Within transition-state theory on rev-vdW-DF2//r2SCAN+rVV10, tetrakis(tert-butoxo)hafnium adsorbed on NH-covered TiN(111) with one group on every site that the next nitrogen layer would occupy (slab cell with a surface area of 1.47 nm²) (remark: not checked against measurements) is found to have an activation energy for molecular desorption from the Arrhenius equation at 250 °C of 0.77 eV, a log10 of the first-order rate constant for molecular desorption in s⁻¹ at 150 °C of 10.7 and a log10 of the first-order rate constant for molecular desorption in s⁻¹ at 250 °C of 12.5.
Bis(ethylcyclopentadienyl)ruthenium adsorbed on a full inhibitor layer of (dimethylamino)trimethylsilane (bound by SiMe3(NMe2) → SiC5H14N* + ½ H2; 2.2 per nm²), less one molecule per cell, on bare Ru(10-10) (0.92 nm² cell) was studied in transition-state theory on optB88-vdW//r2SCAN+rVV10 (remark: not checked against measurements; crowded by its periodic images; its electronic state is in doubt; r2SCAN+rVV10's magnetism here may be an artefact; with estimated vibrations), where its activation energy for molecular desorption from the Arrhenius equation at 250 °C equals 1.35 eV, its log10 of the first-order rate constant for molecular desorption in s⁻¹ at 150 °C equals 2.2, its log10 of the first-order rate constant for molecular desorption in s⁻¹ at 250 °C equals 5.2 and its log10 of the first-order rate constant for molecular desorption in s⁻¹ at 350 °C equals 7.3.
Within transition-state theory on rev-vdW-DF2//r2SCAN+rVV10, (cyclopentadienyl)tris(dimethylamido)hafnium adsorbed on a full inhibitor layer of trimethoxy(phenyl)silane (bound by SiPh(OMe)3 + H* → SiC8H11O2* + CH4O; 2.5 per nm²), less one molecule per cell, on amorphous HfO2 with 6.7 OH per nm² (1.19 nm² cell) (remark: not checked against measurements; one patch of a glass that a learned potential made; the reference layer relaxed to a lower form; with estimated vibrations) is found to have an activation energy for molecular desorption from the Arrhenius equation at 250 °C of 0.84 eV, a log10 of the first-order rate constant for molecular desorption in s⁻¹ at 150 °C of 9.1, a log10 of the first-order rate constant for molecular desorption in s⁻¹ at 250 °C of 11.0 and a log10 of the first-order rate constant for molecular desorption in s⁻¹ at 350 °C of 12.3.
H2O adsorbed on a full inhibitor layer of butyltrihydroxysilane (bound by Si(nBu)(OH)3 + H* → SiC4H11O2* + H2O; 2.8 per nm²) on amorphous SiO$_{2}$ with 4.1×10¹⁴ OH/cm² (slab cell with a surface area of 1.45 nm²) was studied in transition-state theory on rev-vdW-DF2//r2SCAN+rVV10 (remark: r2SCAN+rVV10 missed its lab check on layers' densities and losses; one patch of a glass that a learned potential made; the slab has a lower form), where its activation energy for molecular desorption from the Arrhenius equation at 250 °C equals 0.65 eV, its log10 of the first-order rate constant for molecular desorption in s⁻¹ at 150 °C equals 8.3, its log10 of the first-order rate constant for molecular desorption in s⁻¹ at 250 °C equals 9.8, its log10 of the first-order rate constant for molecular desorption in s⁻¹ at 350 °C equals 10.8 and its log10 of the first-order rate constant for molecular desorption in s⁻¹ at 450 °C equals 11.5.
Within transition-state theory on optB88-vdW//r2SCAN+rVV10, (cyclopentadienyl)tris(dimethylamido)hafnium adsorbed on a full inhibitor layer of (dimethylamino)dimethyl(octyl)silane (bound by SiMe2(nOct)(NMe2) → SiC11H26N* + CH3*; 1.3 per nm²), less one molecule per cell, on clean W(110) (slab cell with a surface area of 1.48 nm²) (remark: not checked against measurements; the inhibitors move aside, over an unknown barrier; with estimated vibrations) is found to have an activation energy for molecular desorption from the Arrhenius equation at 250 °C of 1.97 eV, a log10 of the first-order rate constant for molecular desorption in s⁻¹ at 150 °C of 0.5, a log10 of the first-order rate constant for molecular desorption in s⁻¹ at 250 °C of 5.0 and a log10 of the first-order rate constant for molecular desorption in s⁻¹ at 350 °C of 8.0.